With r²SCAN, we obtain for a small hole polaron in Li2OHI in Pnma a polaron self-trapping energy of 0.71 eV, a trap level above the valence band edge of 2.13 eV, a structural distortion energy ΔE_dist of 1.42 eV and a hopping energy barrier E_hop of 0.19 eV.

With r2SCAN+rVV10, we obtain for a self-trapped hole in CdGa4Sb4Se in R3m (remark: no self-trapped carrier was found) a polaron self-trapping energy of 0.00 eV.

With r²SCAN, we obtain for a self-trapped electron polaron in MoTeO6 in R-3 (remark: no self-trapped carrier was found) a polaron self-trapping energy of 0.00 eV.

Calculations on a small hole polaron in ordered Mg0.125Zn0.875O in Cm with r²SCAN (remark: no self-trapped carrier was found) yield a polaron self-trapping energy of 0.00 eV.

Calculations on a small hole polaron in Cu2Ba3Cs2Sb2S10 in C2/m with r2SCAN+rVV10 yield a polaron self-trapping energy of 0.16 eV, a trap level above the valence band edge of 0.44 eV and a structural distortion energy ΔE_dist of 0.28 eV.

Calculations on a self-trapped electron polaron in C15H18N2O2S in P-1 with r2SCAN+rVV10 yield a polaron self-trapping energy of 0.34 eV, a level position below the CBM of 0.74 eV, a structural distortion energy ΔE_dist of 0.40 eV and a hopping energy barrier E_hop of 0.07 eV.

Calculations on a self-trapped electron in Sr2In2O5 in C2/m with r²SCAN (remark: no self-trapped carrier was found) yield a polaron self-trapping energy of 0.00 eV.

With r²SCAN, we obtain for a self-trapped electron in Ga2SiS in I-42d (remark: no self-trapped carrier was found) a polaron self-trapping energy of 0.00 eV.

With r²SCAN, we obtain for a self-trapped hole in Ba3Sr4O7 in Immm a polaron self-trapping energy of 0.36 eV, a trap level above the valence band edge of 1.01 eV and a structural distortion energy ΔE_dist of 0.65 eV.

With r²SCAN, we obtain for a small hole polaron in zuktamrurite (iron diphosphide) (remark: no self-trapped carrier was found) a polaron self-trapping energy of 0.00 eV.

With r²SCAN, we obtain for a small hole polaron in ordered SrZr0.75Ti0.25O3 in P-1 a polaron self-trapping energy of 0.68 eV, a trap level above the valence band edge of 1.81 eV, a structural distortion energy ΔE_dist of 1.13 eV and a hopping energy barrier E_hop of 0.28 eV.

Calculations on a small hole polaron in scheelite-type ZnSrF4 with r²SCAN yield a polaron self-trapping energy of 1.53 eV, a trap level above the valence band edge of 3.27 eV, a structural distortion energy ΔE_dist of 1.74 eV and a hopping energy barrier E_hop of 0.57 eV.

Calculations on a small hole polaron in ZnMg2O3 in P-3m1 with r²SCAN yield a polaron self-trapping energy of 0.51 eV, a trap level above the valence band edge of 1.48 eV, a structural distortion energy ΔE_dist of 0.97 eV and a hopping energy barrier E_hop of 0.12 eV.

Calculations on a small hole polaron in ordered In0.75Al0.25P in P-43m with r²SCAN (remark: no self-trapped carrier was found) yield a polaron self-trapping energy of 0.00 eV.

Calculations on a self-trapped electron in Li3NbO4 in I-43m with r²SCAN yield a polaron self-trapping energy of 0.64 eV, a level position below the CBM of 1.82 eV and a structural distortion energy ΔE_dist of 1.18 eV.

Calculations on a self-trapped electron in Zn4TeSe3 in P-43m with r2SCAN+rVV10 (remark: no self-trapped carrier was found) yield a polaron self-trapping energy of 0.00 eV.